Computed values

AlI3(ads) → AlI2(ads) + I(ads) over I-precovered (4.9 per nm²) Al/Rh-terminated RhAl(110), surface cell area 1.01 nm²
functional: harmonic transition-state theory on RPBE//rev-vdW-DF2
remark: an adsorbed state may be short-lived; the barrier may be too high, as the path starts above the reactants' lowest state; no saddle, and the path may rise further; may be too fast, as any rise to the separated fragments isn't counted; the reactant is unbound in this method, so this means little
log10 of the forward rate constant in s⁻¹ (200 °C): 7.5
log10 of the forward rate constant in s⁻¹ (300 °C): 8.4
log10 of the forward rate constant in s⁻¹ (400 °C): 9.0

single Ru atom adsorbed at the B step edge (triangular microfacet) of Mg(0001)
functional: r²SCAN+rVV10
remark: the adatom is metastable, as it's lower once it enters or rearranges the surface; functionals disagree on its spin
energy at the step's foot relative to the terrace: -1.235 eV

monoclinic ZrO2, Sc_Zr-Y_Zr, q = -1, S = 1/2, approximately C1 symmetry
functional: hybrid DFT (HSE06)
remark: this charge is never the stable one
net spin on all the O atoms: 1.03 electrons
net spin on all the Sc atoms: -0.01 electrons
net spin on all the Y atoms: -0.01 electrons
net spin on all the Zr atoms: -0.02 electrons

single V atom adsorbed on clean TiN(111) with Ti as the outermost layer
functional: transition-state theory on r²SCAN+rVV10 with rev-vdW-DF2's prefactor
remark: this method missed its lab check on barriers; the program warned about an electronic state; the slab's magnetism may be an artefact; only a scale, as the barrier is under 3 kT
rate per path of hopping in the easiest direction (250 °C): 1.3e+11 s⁻¹
rate per path of hopping in the easiest direction (400 °C): 2.4e+11 s⁻¹

bixbyite In2O3, Ni_i migration, path: the lowest for long-range travel, charge +2
functional: DFT (PBEsol)
remark: not checked against measurements
migration barrier: 0.87 eV
migration volume (positive if pressure raises the barrier): 6.7 Å³

diamond cubic Si (Fd-3m), Se_Si-O_i, lowest formation energy configuration for each q
functional: DD-r²SCAN
transition level above valence band (+2/+1): 0.49 eV
pressure coefficient of the transition level's height above the valence band (+2/+1): -2 meV/GPa
pressure coefficient of the transition level's depth below the conduction band (+2/+1): -15 meV/GPa

one Cu adatom at the A step of Hf(0001), the step with a square microfacet
functional: transition-state theory on PBEsol
remark: the same calculation in r2SCAN+rVV10 missed its lab check on barriers
rate per path of hopping on the terrace (25 °C): 4.9e+09 s⁻¹
rate per path of hopping on the terrace (100 °C): 1.6e+10 s⁻¹
rate per path of hopping on the terrace (250 °C): 6.5e+10 s⁻¹

Bi_Ta substitutional defect in amorphous Ta75Si25, arithmetic mean over sites
functional: RPBE on r²SCAN geometries
remark: not checked against measurements; a learned potential made the glass
substitution energy (against bulk Bi and bulk Ta): 2.70 eV